{"formula": "orthorhombic La3BiSe6", "sg": "Cmc21", "case": "(010) facet, terminated by 3 Se over Bi, from the bulk band edges", "xc": "hybrid DFT (HSE06)", "valence band maximum below the vacuum level [eV]": 6.4}
{"formula": "tetragonal Pd2OCl2", "sg": "I41/amd", "case": "(101) facet, terminated by Cl over Pd, from the bulk band edges", "xc": "DFT (r2SCAN)", "valence band maximum below the vacuum level [eV]": 6.6}
{"formula": "hexagonal BaNbO3", "sg": "P63/mmc", "case": "(10-10) facet, terminated by half a plane of Ba2O2 over 2 O, from the bulk band edges", "xc": "DFT (r2SCAN)", "remark": "The ionisation energy lies outside the usual range, so it may be wrong", "valence band maximum below the vacuum level [eV]": 1.5}
{"formula": "cubic Ru2CrGe", "sg": "Fm-3m", "case": "(111) facet, terminated by half a plane of Ge over Ru, from the bulk band edges", "xc": "hybrid DFT (HSE06)", "valence band maximum below the vacuum level [eV]": 4.1}
{"formula": "rhombohedral SrNb2O3(PO4)2", "sg": "R-3m", "case": "(0001) facet, terminated by half a plane of Sr over O, from the bulk band edges", "xc": "DFT (r2SCAN)", "valence band maximum below the vacuum level [eV]": 5.6}
{"formula": "ilmenite-type ZnMnO3", "case": "(0001) facet, terminated by Zn over 3 O, from the bulk band edges", "xc": "r²SCAN+U", "valence band maximum below the vacuum level [eV]": 6.4}
{"formula": "orthorhombic FeAs2", "sg": "Pnnm", "case": "(110) facet, terminated by As over As and 2 Fe, from the bulk band edges", "xc": "DFT (r2SCAN)", "valence band maximum below the vacuum level [eV]": 5.2}
{"formula": "Ag2SeO4", "sg": "Fddd", "case": "(010) surface, ending in 2 O over Ag, from the bulk band edges", "xc": "DFT (r2SCAN)", "valence band maximum below the vacuum level [eV]": 6.6}
{"formula": "triclinic Cu2ZnSnSe3S", "sg": "P1", "case": "(1-10) facet, terminated by CuSe over ZnSe, from the bulk band edges", "xc": "DFT (r2SCAN)", "valence band maximum below the vacuum level [eV]": 5.5}
{"formula": "hexagonal CsMnI3", "sg": "P63/mmc", "case": "(10-10) facet, terminated by CsI over 2 I, from the bulk band edges", "xc": "r²SCAN+U+rVV10", "valence band maximum below the vacuum level [eV]": 5.3}
{"formula": "Sr3AlO4F", "sg": "I4/mcm", "case": "(112) surface, ending in half a plane of Sr4O2 over 2 O, from the bulk band edges", "xc": "hybrid DFT (HSE06)", "valence band maximum below the vacuum level [eV]": 3.7}
{"formula": "CrSnO4", "sg": "P21/c", "case": "(010) surface, ending in O over O and CrSn, from the bulk band edges", "xc": "hybrid DFT (HSE06)", "valence band maximum below the vacuum level [eV]": 7.5}
{"formula": "tetragonal Cu2AlBSe4", "sg": "I-4", "case": "(110) facet, terminated by Se over CuAl, from the bulk band edges", "xc": "hybrid DFT (HSE06)", "valence band maximum below the vacuum level [eV]": 5.8}
{"formula": "monoclinic ordered SiTe1.5S0.5", "sg": "Cm", "case": "(20-1) facet, terminated by Te over Te and 2 Si, from the bulk band edges", "xc": "hybrid DFT (HSE06)", "valence band maximum below the vacuum level [eV]": 5.4}
{"formula": "Ba3LaIrO6", "sg": "R-3c", "case": "(10-11) surface, ending in half a plane of Ir over O, from the bulk band edges", "xc": "DFT (r2SCAN)", "valence band maximum below the vacuum level [eV]": 3.2}
{"formula": "open-framework Si (Si24)", "case": "(011) facet, terminated by Si over Si and Si, from the bulk band edges", "expt.": "Si (Fd-3m): ionisation energy = 5.2 eV", "xc": "DFT (r2SCAN)", "valence band maximum below the vacuum level [eV]": 4.8}
{"formula": "triclinic BaFe2(PO4)2", "sg": "P1", "case": "(001) facet, terminated by half a plane of Ba over O, P and 3 O, from the bulk band edges", "xc": "hybrid DFT (HSE06)", "valence band maximum below the vacuum level [eV]": 3.8}
{"formula": "tetragonal HfTi2Pt4Sb4", "sg": "I-42m", "case": "(001) facet, terminated by half a plane of Pt over Sb, from the bulk band edges", "xc": "DFT (r2SCAN)", "valence band maximum below the vacuum level [eV]": 4.7}
{"formula": "TaPtAl", "sg": "F-43m", "case": "(110) surface, ending in TaPtAl over TaPtAl, from the bulk band edges", "xc": "DFT (r2SCAN)", "valence band maximum below the vacuum level [eV]": 4.9}
{"formula": "LiBa2GaS4", "sg": "P21/m", "case": "(10-1) surface, ending in Li over Ba, from the bulk band edges", "xc": "r²SCAN+rVV10", "valence band maximum below the vacuum level [eV]": 4.3}
{"formula": "ferruccite (NaBF4)", "sg": "Cmcm", "case": "(100) facet, terminated by F over NaBF2, from the bulk band edges", "xc": "DFT (r2SCAN)", "valence band maximum below the vacuum level [eV]": 10.2}
{"formula": "rhombohedral LaAlO3", "case": "(11-20) facet, terminated by 2 O over O, from the bulk band edges", "xc": "hybrid DFT (HSE06)", "valence band maximum below the vacuum level [eV]": 7.5}
{"formula": "KGeON", "sg": "Pca21", "case": "(120) surface, ending in K (out of KGe) over O, N, Ge (out of KGe) and K, from the bulk band edges", "xc": "DFT (r2SCAN)", "valence band maximum below the vacuum level [eV]": 4.1}
{"formula": "orthorhombic La2TiO5", "case": "(101) facet, terminated by O over Ti, from the bulk band edges", "xc": "hybrid DFT (HSE06)", "valence band maximum below the vacuum level [eV]": 6.5}